DFT results

Within r²SCAN+D3(BJ), InBi4Se7 (P-3m1) is found to have a cell length a of 4.149 Å and a c-axis lattice parameter of 22.81 Å.